Computed values

orthorhombic RhSi [Pnma], platinum atom occupying a rhodium lattice site, chemical-potential range limited by precipitation of the pure elements or by vacancies forming spontaneously, without other compounds as competing phases / DFT (r2SCAN) (remark: not checked against measurements) / solution energy of Pt under Rh-rich conditions, relative to bulk Pt: 0.15 eV / solution energy of Pt under Si-rich conditions, relative to bulk Pt: -1.55 eV